First-principles data

HSE06 run on Cu3Ni2Y2 (C2/m), neutral copper-on-yttrium antisite defect (Cu_Y), relative to the pure elements, supercell of 28 atoms (remark: doubtful: it includes the strain energy of another functional's geometry) finished: energy of formation = 1.4 eV
MACE-MPA-0 (machine-learned potential) run on Mo8Pt3W (P2/m), neutral molybdenum vacancy (V_Mo) (site 4 of 5), relative to the pure elements, supercell of 24 atoms finished: energy of formation = 2.0 eV
r2SCAN run on gillardite (Cl2Cu3H6NiO6), neutral oxygen vacancy (V_O), relative to the pure elements, supercell of 36 atoms finished: energy of formation = 3.6 eV
HSE06 run on Bi2ILaO4 (P4/mmm), neutral iodine vacancy (V_I), relative to the pure elements, supercell of 32 atoms (remark: doubtful: it includes the strain energy of another functional's geometry) finished: energy of formation = 2.3 eV